With r2SCAN, we obtain for neutral H in an interstitial position in ScCoP (Pnma) (periodic cell with 24 atoms) a max. displacement of host atoms of 0.096 Å. With HSE06, we obtain for a neutral O interstitial in Mg6MnO8 (Fm-3m) (30-atom cell) a max. displacement of host atoms of 0.441 Å. With r2SCAN, we obtain for a neutral Al vacancy (site 2 of 3) in Ga$_{2}$Al$_{3}$N$_{4}$P (R3m) (periodic cell with 30 atoms) a max. displacement of host atoms of 0.656 Å. With r2SCAN, we obtain for neutral H in an interstitial position in LaRh$_{2}$P$_{2}$ (P3$_{2}$21) (periodic cell with 30 atoms) a max. displacement of host atoms of 0.397 Å. Calculations on a neutral Cd interstitial in SrCdSbBr (R-3m) (periodic cell with 32 atoms) with r2SCAN+D3(BJ) (remark: doubtful: the result may have an error that comes from the set-up or the analysis) yield a max. displacement of host atoms of 2.824 Å. With r2SCAN, we obtain for neutral N in an interstitial position in MgLaPt (P31m) (periodic cell with 27 atoms) a max. displacement of host atoms of 0.262 Å. With r2SCAN+rVV10, we obtain for a neutral W interstitial in W$_{2}$TiMoSe$_{8}$ (Pmm2) (periodic cell with 24 atoms) (remark: doubtful: the cells may differ in a second way, such as a distortion that only some of them made, so their differences needn't come from the stated change) a max. displacement of host atoms of 1.061 Å. Calculations on neutral O in an interstitial position in HfMoAs (P31m) (periodic cell with 27 atoms) with r2SCAN yield a max. displacement of host atoms of 0.173 Å. With r2SCAN, we obtain for a Hᵢ[0] center in VWPt₆ (P6̄m2) (24-atom cell) a max. displacement of host atoms of 0.091 Å. Calculations on a neutral Ir vacancy in Ir$_{2}$Zn$_{2}$B (P4/mbm) (periodic cell with 40 atoms) with r2SCAN yield a max. displacement of host atoms of 0.205 Å. Calculations on a neutral Zn vacancy (7-fold site) in Ca$_{3}$RhZn$_{3}$ (P-1) (periodic cell with 28 atoms) with PBEsol yield a max. displacement of host atoms of 0.099 Å. Calculations on a neutral Sr vacancy (9-fold site) in Sr$_{2}$HgP$_{2}$ (Cmc2$_{1}$) (periodic cell with 30 atoms) with r2SCAN yield a max. displacement of host atoms of 0.563 Å. With PBEsol, we obtain for a neutral Ba interstitial in BaVSnF$_{6}$ (P1) (periodic cell with 27 atoms) a max. displacement of host atoms of 2.598 Å. Calculations on a neutral Rh interstitial in ZrRhAs (F-43m) (periodic cell with 24 atoms) with r2SCAN yield a max. displacement of host atoms of 0.071 Å. Calculations on neutral H in an interstitial position in Sc$_{3}$Pd$_{2}$Ge$_{4}$ (C2/m) (periodic cell with 27 atoms) with r2SCAN yield a max. displacement of host atoms of 0.360 Å. Calculations on a neutral Sn interstitial in Rb$_{4}$Zn$_{2}$PbSn (Amm2) (periodic cell with 32 atoms) with PBEsol yield a max. displacement of host atoms of 1.114 Å.